DFT results

formula & symmetry & system & experiment & functional & remark & result \\
\hline
orthorhombic Co4 Ge1 Si1 Sn2 Zn4 & Imm2, #44 & - & - & MACE-MPA-0 (machine-learned potential) & - & V/N 15.7 Å^3/atom \\
orthorhombic Al1 Ga5 Mn6 & Cmmm, #65 & (010) face, 5.7-Å-thick slab & - & DFT (PBEsol) & - & magnetic moment 1.42 μB/atom \\
trigonal O6 Sr1 Ta2 & P-31m, #162 & (10-11) face, 10.4-Å-thick slab & bulk O6 Sr1 Ta2 (orthorhombic, Pnma): band gap = 4.4 eV & TM & - & calculated min. direct gap 4.354 eV \\
Nb2CrRuN2 & P4mm & neutral N vacancy (next to 1 Cr and 5 Nb), 24-atom cell, from the pure elements & - & DFT (PBEsol) & - & E_form 2.56 eV \\
tetragonal Ag1 Cr4 Se8 Zn1 & I-4m2, #119 & bromine incorporated on the selenium sublattice (Br_Se) (next to 1 Ag and 3 Cr), site fraction 1/16 & - & DFT (r2SCAN) & - & lattice parameter along the a axis 7.524 angstrom; lattice parameter c 10.65 angstrom; mean distance between the dopant and its 4 nearest neighbours 2.660 angstrom; change in cell volume per atom 1.024 % \\
triclinic Co1 F8 Mg2 Zn1 & P-1, #2 & - & - & r²SCAN+rVV10 & doubtful: it includes the strain energy of another functional's geometry & mixing enthalpy with respect to C2/m Mg3CoF8 and C2/m Zn3CoF8 0.336 meV/atom \\
monoclinic Cu5 Ge1 & C2/m, #12 & (100) face, 3.8-Å-thick slab & - & DFT (PBEsol) & - & electronic DOS in a window of about ±0.2 eV centered on the Fermi energy 0.379 states/eV per atom \\
Ba5Ca & Amm2 & (010) surface, 4.3 Å film & - & DFT (LDA) & - & E_vac − EF 1.06 eV \\
Sr8Ag & I4/mmm & - & - & HISS & - & electronic DOS in a window of about ±0.2 eV centered on the Fermi energy 0.968 states/eV per atom \\
CrPO4F & C2/c & N substituting for O (site 1 of 2), 1 in 16 & - & DFT (PBEsol) & - & electronic DOS in a window of about ±0.4 eV centered on the Fermi energy 0.333 states/eV per atom; spin polarization around the Fermi energy 99.99 %; net spin magnetization integrated over the cell 7 Bohr magnetons; maximum site-projected spin moment 1.832 Bohr magnetons \\
Ti2BiSb & P21 & - & - & WC & - & electronic DOS in a window of about ±0.4 eV centered on the Fermi energy 0.693 states/eV per atom \\
Ca2OsInO6 & P21/c & neutral Ca vacancy, 40-atom cell, from the pure elements & - & r²SCAN+rVV10 & not the ground state & E_form 7.26 eV \\
tetragonal Cu2 Se4 Sn1 Zn1 & I-42m, #121 & carbon incorporated on the selenium sublattice (C_Se), site fraction 1/16 & - & DFT (LDA) & doubtful: it includes the strain energy of another functional's geometry & substitutional energy 3.90 eV \\
trigonal O15 Sb1 Sr5 Ta3 & P3m1, #156 & - & - & r²SCAN0 & - & calculated band gap Eg 5.20 eV \\
triclinic C1 Hf4 N2 & P1, #1 & - & - & BEEF-vdW & - & calculated band gap Eg 0.00 eV \\
La2SiO5 & P21/c & H substituting for O (site 4 of 5), 1 in 40 & - & DFT (r2SCAN) & - & net spin magnetization integrated over the cell 1 Bohr magnetons; maximum site-projected spin moment 0.085 Bohr magnetons \\